- (010) YO2 surface (C2/m, no. 12), 3.7 Å film: HISS VBM depth below vacuum 6.21 eV
- (11-20) RuRh2Pd surface (R-3m, no. 166), 8.0 Å film: HSE12 electron work function 4.28 eV
- CaAg2SnGe (Cmcm): PBEsol+D3(BJ) D(E) averaged from about 0.4 eV below to about 0.4 eV above EF 0.351 states/eV per atom
- GaAl4P4As (I-4, no. 82): DFT-r2SCAN calculated largest Eg near the Fermi energy 1.893 eV, calculated E_gap (HOMO-LUMO) 1.893 eV
- BaTeSeS (Pmm2, no. 25): DFT-PBEsol D(E) averaged from about 0.4 eV below to about 0.4 eV above EF 0.207 states/eV per atom, E_mix (ref. BaTeSe2 and BaTeS2, both P4mm) 13.44 meV atom⁻¹
- HfZrAl4 (F-43m, no. 216), substitutional scandium on the zirconium site (Sc_Zr), 1 in 4: DFT-r2SCAN D(E) averaged from about 0.4 eV below to about 0.4 eV above EF 0.346 states/eV per atom
- CsCr5S8 (C2/m), neutral He interstitial, 28-atom cell, from the pure elements: SOGGA (remark: not the ground state; doubtful: it includes the strain energy of another functional's geometry) defect formation enthalpy ΔHf 0.50 eV
- Zn4Sn4PNAs6 (P1, no. 1): DFT-PBEsol cell volume per atom 22.9 Å3/atom
- CsRbSrSe2O8 (R3m, no. 160): DFT-PBEsol calculated energy gap 3.77 eV
- InGaAl2P4 (I-4, no. 82), neutral indium interstitial (In_i), 32-atom cell: DFT-r2SCAN greatest distance moved by any host atom 0.282 Å
- Mn2IrSi (F-43m), Ge substituting for Si, 1 in 8: DFT-PBEsol D(E) averaged from about 0.4 eV below to about 0.4 eV above EF 0.653 states/eV per atom, spin polarisation of the electronic states near the Fermi level 81.67 %, M_tot per cell 23.99 μB, max. atomic spin moment ms 2.895 μB
- GeSi7C2 (R3m, no. 160), neutral carbon interstitial (C_i), 30-atom cell, from the pure elements: DFT-PBEsol defect formation enthalpy ΔHf 1.70 eV
- monoclinic V6C5 (C2/m), neutral C vacancy (site 3 of 3), 33-atom cell, C-rich: DFT-HSE06 (remark: doubtful: it includes the strain energy of another functional's geometry) defect formation enthalpy ΔHf 1.71 eV
- Hf8Au2SiGeC4 (Imm2, no. 44): PET-OMat-S (machine-learned potential) Hill shear modulus 77.04 GPa, Young's modulus (Voigt–Reuss–Hill average) 198.2 GPa, ω_max(Γ) of the simulation cell 599.5 cm^-1, E_mix (ref. Hf4AuGeC2 and Hf4AuSiC2, both P-6m2) 1.607 meV atom⁻¹, Poisson's ratio (Voigt–Reuss–Hill average) 0.286, longitudinal sound velocity vl (polycrystalline) 4.508 km s⁻¹
- MoPt2 (Cmcm), W substituting for Mo, 1 in 12: DFT-r2SCAN D(E) averaged from about 0.4 eV below to about 0.4 eV above EF 0.539 states/eV per atom
- Mg2Pt6B (Fm-3m): PET-OMat-S (machine-learned potential) Hill shear modulus 58.13 GPa, Young's modulus (Voigt–Reuss–Hill average) 157.6 GPa, C11 246.2 GPa, C12 150.3 GPa, C44 66.12 GPa, Poisson's ratio (Voigt–Reuss–Hill average) 0.356
- (010) Ca2AgCu2 surface (C2/c, no. 15), 8.4 Å film: DFT (LDA) electron work function 3.29 eV
- Ta14AuS2 (R-3, no. 148), substitutional tellurium on the sulfur site (Te_S), 1 in 4: DFT (LDA) D(E) averaged from about 0.4 eV below to about 0.4 eV above EF 0.704 states/eV per atom
- Fe2Ge3 (P-4c2, no. 116), neutral missing iron atom (v_Fe) (site 3 of 3), 40-atom cell, Ge-rich: DFT-HSE06 (remark: doubtful: it includes the strain energy of another functional's geometry) defect formation enthalpy ΔHf 1.73 eV
- (010) TlI3 surface (Pnma, no. 62), 6.2 Å film: DFT-r2SCAN calculated lowest direct band-gap energy E_dir 2.033 eV
- GeSi6C6Sn (Cm, no. 8), neutral missing silicon atom (v_Si) (site 5 of 6), 28-atom cell, from the pure elements: MS-B86bl (remark: doubtful: it includes the strain energy of another functional's geometry) defect formation enthalpy ΔHf 0.62 eV
- (100) UCuAs2 surface (P4/nmm, no. 129), 7.8 Å film: DFT-r2SCAN electron work function 4.45 eV
- stannite Cu2ZnSnSe4, substitutional magnesium on the copper site (Mg_Cu), 1 in 8: DFT-HSE06 calculated E_gap (HOMO-LUMO) 0.000 eV
- (110) LiTaCoAl surface (F-43m, no. 216), 16.6 Å film: DFT-r2SCAN electron work function 3.47 eV
- BaCaAu10 (Pmmm, no. 47), neutral missing gold atom (v_Au) (site 2 of 5), 24-atom cell: DFT-r2SCAN D(E) averaged from about 0.4 eV below to about 0.4 eV above EF 0.338 states/eV per atom
- FeCl4 (Cmmm), neutral Cl vacancy (1-fold site), 40-atom cell, Fe-rich: DFT-HSE06 (remark: doubtful: it includes the strain energy of another functional's geometry) defect formation enthalpy ΔHf -2.15 eV
- ZrTeS4 (C2/m, no. 12): DFT (LDA) effective mass of electrons 0.26 mₑ
- LiAg2BiCl6 (R3), neutral Ag vacancy (site 2 of 2), 30-atom cell, from the pure elements: DFT-r2SCAN defect formation enthalpy ΔHf 1.17 eV
- (110) HfCoNiIn surface (F-43m, no. 216), 6.6 Å film: DFT-PBEsol net magnetic moment μ 0.00 μB per atom
- Hf3Ti2TaN6 (C2/m, no. 12): DFT-PBEsol bulk modulus B0 294 GPa
- Ru2Si (Pnma), (010) surface, 8.0 Å film: DFT-PBEsol electron work function 4.87 eV
- Mn4ZnGaC2 (P-6m2, no. 187), neutral missing gallium atom (v_Ga), 32-atom cell: DFT-r2SCAN D(E) averaged from about 0.4 eV below to about 0.4 eV above EF 0.424 states/eV per atom, spin polarisation of the electronic states near the Fermi level -29.07 %, M_tot per cell 38.98 μB, max. atomic spin moment ms 2.585 μB